Zn_Hf near the a-HfO2/a-InGa3Zn2O8 interface, 0.1 Å from interface 1 in a-InGa3Zn2O8, coordinated by 6 O by HISS (remark: one site in one model; the glass itself may hold the carrier; includes a wider rearrangement of the stack; involves a charge at which the stack's own anions bond to each other; not converged with the cell's size; the same calculation in HSE06 missed its lab check) => ε(+2/+1) − E_VBM, a-InGa3Zn2O8 0.70 eV